Calculated properties

* 2H-AlN, complex of germanium on the aluminum site and a hydrogen interstitial defect (Ge_Al–H_i), charge +1, spin 1/2, about Cs symmetry, nucleus: N with 4 Al at 1.88 to 1.90 Å, 2.29 Å from the atom with the most spin, mean of 2 alike: DD-PBE0 on HSE06 geometries (remark: this charge is never the stable one) isotropic ¹⁴N hfcc 8.96 MHz, dipolar hyperfine coupling T of ¹⁴N (A∥ = A_iso + 2T) 3.55 MHz, ¹⁴N quadrupole coupling constant e²qQ/h 0.11 MHz, ∫(ρ↑ − ρ↓) dV over the atom's Voronoi cell 0.063 electrons
* hexagonal BN, complex of oxygen on the nitrogen site and oxygen on the nitrogen site (ON–ON), at the measured lattice, charge +1, spin 1/2, about Cs symmetry, nucleus: N with 3 B at 1.44 Å, 3.11 Å from the atom with the most spin: PBEsol on HSE06 geometries isotropic ¹⁴N hfcc 9.61 MHz, dipolar hyperfine coupling T of ¹⁴N (A∥ = A_iso + 2T) 1.77 MHz, ¹⁴N quadrupole coupling constant e²qQ/h 0.12 MHz, ∫(ρ↑ − ρ↓) dV over the atom's Voronoi cell 0.045 electrons